Calculated properties

According to hybrid DFT (HSE06), monoclinic CuLuO8W2 in P2/c, monoclinic has a computed minimum direct energy gap of 2.21 eV and a computed SOC-corrected band gap of 1.98 eV.